Crystal	Space group	Case	Method	Remark	Work function [eV]
trigonal Rh$_{2}$CoAl(11-20) surface	P3m1, #156	4.0 Å film	GGA-PBEsol	-	4.41
tetragonal TaCoNi$_{2}$(100) surface	I-4m2, #119	7.2 Å film	r²SCAN	-	4.52
orthorhombic Ag$_{7}$Zn$_{2}$Ga$_{2}$(010) surface	Imm2, #44	5.9 Å film	r²SCAN	-	4.23
LaScPd$_{2}$Ga$_{2}$	-	slab cut parallel to the (10-10) plane, about 12 Å thick	HISS	-	4.44
MgMnP	P4/nmm	(100) surface, 7.4 Å film	GGA-PBEsol	-	4.04
La2BiTe	I41/amd	(001) surface, 9.7 Å film	r²SCAN	doubtful	3.02
tetragonal MgY$_{2}$Ga$_{2}$(100) surface	P4/mbm, #127	3.7 Å film	LDA	-	3.33
cubic CaTl$_{3}$(311) surface	Pm-3m, #221	4.3 Å film	HSE06	-	3.59